Simulation summary

r²SCAN gives tetragonal CdBe2HgSe4 in I-42m an electron effective mass of 0.15 mₑ.